First-principles data

Q: What does r²SCAN give for an aluminum dopant on a boron site in cubic boron arsenide?
A: The d_min(Al–As), q = 0 is 2.26 Å and the Al dopant offset from the lattice site at q = 0 is 0.01 Å.